We ran PET-MAD-S 1.6 (machine-learned potential) on AlInN2 (P3m1, No. 156) (+1.5% uniaxial strain parallel to [0001]) and found that its volume per atom is 13 Å³/atom.